First-principles data

Calculations on an In atom (bonded to 7 O at 2.08 to 2.38 Å) in amorphous oxide of In and Ga in the atomic ratio 2:1 (defect-free, melt-quenched sample 8) with HSE06 on r2SCAN geometries (remark: such values missed their lab check, which had only other elements; a learned potential made the glass) yield a ¹¹⁵In quadrupolar coupling constant C_Q of -266 MHz.
Calculations on an In atom (bonded to 6 O at 2.15 to 2.37 Å) in amorphous phase of In-Ga-Zn-O with 3:2:1 cation stoichiometry (defect-free, melt-quenched sample 7) with HSE06 on r2SCAN geometries (remark: such values missed their lab check, which had only other elements; a learned potential made the glass) yield a ¹¹⁵In quadrupolar coupling constant C_Q of -72 MHz.